Within HISS, a Si dangling bond (backed by three Si, a centre of the Pb family) near the interface of SiO2 on a Si(001) substrate (model #3) (0.9 Å into the Si from interface 1, total charge 0, reaction: Si-H + H′2 → Si-H′ + HH′) (remark: one path at one site in one model; the same calculation in HSE06 missed its lab check) is found to have a forward barrier of 2.79 eV, a reverse barrier of 2.66 eV and a reaction energy (final less initial state) of 0.12 eV.